Computed values

YScSi [I4/mmm, #139]
functional: DFT (r2SCAN)
mean surface energy of the equilibrium shape: 1.19 J/m²
flatness of the equilibrium shape: 1.2
elongation of the equilibrium shape: 1
sphericity of the equilibrium shape: 0.92
formation energy of a 5 nm particle: -0.514 eV per atom